Calculated properties

Calculations on F7 Na2 Ni1 V1 [Imma] with r2SCAN+U yield a hole effective mass along [001] of 42 m_0 and a hole effective mass along [100] of 42 m_0.

With r2SCAN+rVV10, we obtain for ZnAu$_2$(CN)$_8$·8H$_2$O [P$\bar{1}$] a hole mass 2° off the a-axis of 14 m_0.

Calculations on Ca1 I1 Te1 Tl1 [R3m] with r2SCAN+rVV10 yield an effective mass of holes in the a–b plane of 0.76 m_0 and a hole effective mass along [001] of 0.33 m_0.

With r2SCAN+rVV10, we obtain for Ca2SnSe4 [Pnma] a hole effective mass along [100] of 0.85 m_0, an effective hole mass parallel to b of 0.94 m_0 and a hole effective mass along [001] of 2.0 m_0.

With r2SCAN, we obtain for Np1 O12 Ta3 Tl2 [R$\bar{3}$m] an effective mass of holes in the a–b plane of 3.5 m_0 and a hole effective mass along [001] of 1.2 m_0.

With r2SCAN, we obtain for RbLiSO4 [P21/c] a m* of holes at 16° from the c-axis of 22 m_0.

With r2SCAN+rVV10, we obtain for Sc2 Se4 Sr1 [Pnma] a hole effective mass along [100] of 0.28 m_0, a hole effective mass along [001] of 1.1 m_0 and an effective hole mass parallel to b of 1.9 m_0.

Calculations on As3 Ba3 Ga1 [Cmce] with r2SCAN+rVV10 yield a hole effective mass along [001] of 0.74 m_0, an effective hole mass parallel to b of 0.80 m_0 and a hole effective mass along [100] of 2.7 m_0.